Simulation summary

Eu2Sc2CAs2 [P-6m2, #187] by GGA-PBEsol → density 5.703 g/cm^3, ⟨d_NN⟩ 2.577 Å, a 3.950 Å, c 11.98 Å, average nearest-neighbor distance at the 4-coordinate Eu site 2.834 Å
Sb2STe2, two-dimensional crystal, biaxial strain ε_∥ = +1.5% by GGA-PBEsol (remark: doubtful) → electron affinity 4.21 eV